DFT results

amorphous SiO2 bearing 4.1 OH groups per square nanometer, C atom (in a molecule with no bond to the surface; bonded to H and 2 N; C-N 1.33 Å) of intact adsorbed 1,2,4-triazole, surface concentration Γ = 0.69 nm⁻² / HSE06 ΔSCF on r²SCAN+rVV10 geometries (remark: not checked against measurements; one small patch, and a learned potential made the glass; the surface is metastable, as it has a lower form) / core-level C 1s binding-energy shift (relative to C bonded to H and 2 N in gaseous triazole, 1.32 and 1.34 Å from its heavy neighbours): 0.12 eV